First-principles data

Compound & Symmetry & Functional & Volume [Å³/atom] \\
\hline
orthorhombic ThSF$_{2}$ & Pmmn, #59 & SCAN & 16.1 \\